{"compound": "4H-SiC", "space_group": "P63mc", "system": "interstitial F next to interstitial O, 4H polytype, charge -1, on the C site with 4 Si at 1.88 to 1.90 Å, atom: Si with 1 O at 1.63 Å, 1 F at 1.86 Å and 3 C at 1.89 to 1.91 Å, 1.6 Å from the defect", "method": "PBEsol ΔSCF on r2SCAN geometries", "remark": "such values missed their lab check; the frozen core may make Si's shifts 10 to 20% too large", "Si 2p core-level shift relative to the same site in the perfect crystal [eV]": -0.06, "Si 2p core-level shift with respect to the site-averaged pristine bulk value [eV]": -0.04}